* SnPtGe (space group F-43m, no. 216), arsenic at the germanium position (AsGe), site fraction 1/8: r2SCAN+SOC density of states within about 0.4 eV of the Fermi level 0.392 states/eV per atom
* NaLi2Sb (space group Fm-3m, no. 225), neutral antisite lithium on the antimony sublattice (LiSb), 32-atom supercell, referenced to the pure elements: MS0 formation energy 3.79 eV